Simulation summary

Task: estimate the DFT-LDA result for In4Ga4As4BiSb3 (space group R3m).
Answer: enthalpy of mixing ΔH_mix from the R3m end members InGaAsBi and InGaAsSb 0.959 meV per atom